Computed values

compound	symmetry	method	result
Cs4InBr7	C2	r²SCAN+rVV10	Cs 5p orbital occupancy per atom 6.0; Cs 5p-band center vs. VBM (occupied states) -7.02 eV; In 5s orbital occupancy per atom 0.9; In 5s-band center vs. VBM (occupied states) -6.21 eV; In 5p orbital occupancy per atom 1.5; Br 4p orbital occupancy per atom 5.6
KTlPdBr4	Pmmm	r²SCAN+rVV10	K 3p orbital occupancy per atom 6.0; K 3p-band center vs. VBM (occupied states) -12.53 eV; Tl 6s orbital occupancy per atom 2.0; Tl 6s-band center vs. VBM (occupied states) -3.46 eV; Tl 6p orbital occupancy per atom 0.8; Pd 4d orbital occupancy per atom 8.9
TaV2MoO6	R3	HSE06	maximum absolute site-projected moment within V spheres 2.10 μB; maximum absolute site-projected moment within Mo spheres 1.59 μB
Nb2VIr9	P4/mmm	r2SCAN	σ_abs/V for a small spherical nanoparticle in water at λ = 400–700 nm 6.3 μm²/μm³; σ_abs/V for a small spherical nanoparticle in water at λ = 700–1350 nm 2.5 μm²/μm³
SrNiIrGe2	I-4m2	r2SCAN	average net Bader charge per Sr atom 1.40 e; average net Bader charge per Ni atom -0.08 e; average net Bader charge per Ir atom -1.01 e; average net Bader charge per Ge atom -0.15 e
InCr2S4	Fd-3m	r2SCAN	In 5s orbital occupancy per atom 1.1; occupied In 5s band center relative to the Fermi level -7.50 eV; In 5p orbital occupancy per atom 1.5; Cr 3d orbital occupancy per atom 4.7; occupied Cr 3d band center relative to the Fermi level -3.21 eV; S 3p orbital occupancy per atom 4.7
AuGaSn	F-43m	r2SCAN	interband part of Im ε(ω) at a photon energy of 3 eV 10; interband part of Im ε(ω) at a photon energy of 5 eV 4.7
LaRhPdSn2	P4/nmm	r2SCAN	interband part of Im ε(ω) at a photon energy of 3 eV 9.9; interband part of Im ε(ω) at a photon energy of 5 eV 7.3